First-principles data

Calculations on pseudomorphic Nb/MgO(100) with a clean substrate surface with PBEsol (remark: the same calculation in r2SCAN+rVV10 missed its lab check on wetting) yield an energy per atom to add monolayer 1 from the unstrained bulk metal (negative if it wets) of 2.14 eV, an energy per atom to add monolayer 2 from the unstrained bulk metal of -0.06 eV, an energy per atom to add monolayer 3 from the unstrained bulk metal of 0.29 eV and a change in surface energy from the first monolayer, against the bulk metal of 3.90 J/m².
With r2SCAN+rVV10, we obtain for a gain peak (mostly the rock of CH3 bonded to C) in the infrared difference spectrum (after less before, reacting groups only, field normal to the surface, 20 cm-1 line width) of the step AsH2C(CH3)3(g) → AsHC(CH3)3* + H* (at two bonded surface atoms (bare Al and bare As)) on clean AlAs(110) (lateral cell size 1.4 nm²) (remark: not checked against measurements; the product may have lower forms) an infrared intensity gained (per cell, as that of one line of the same height) of 18 km/mol.
Calculations on an O atom (neighbours Ga at 1.92 Å (which has 4 O), Zn at 1.99 Å (4 O), Zn at 2.01 Å (4 O), Zn at 2.07 Å (4 O); 2.55 Å from the defect) at an O vacancy (charge +2; the missing O was bonded to 4 Zn; nearest metals Zn at 2.2 Å, Zn at 2.3 Å, Zn at 2.5 Å, Zn at 2.6 Å and Zn at 2.7 Å) in amorphous In-Ga-Zn oxide (In:Ga:Zn = 1:3:6) with LAK ΔSCF on r2SCAN geometries (remark: not checked against measurements; a learned potential made the glass; without the cell's charged background, about 0.2 eV higher per unit of positive charge) yield a core-level O 1s binding-energy shift (relative to its element's mean in the defect-free film) of 0.63 eV.
With PBEsol, we obtain for AlN:Mg,Zr (4.17 and 4.17 cat%, respectively), layered hexagonal structure with the layers fixed flat (cell and ions relaxed to zero stress, single Al44Mg2Zr2N48 SQS cell) (remark: not checked against measurements) a lattice constant a of 3.332 Å and a lattice constant c of 4.181 Å.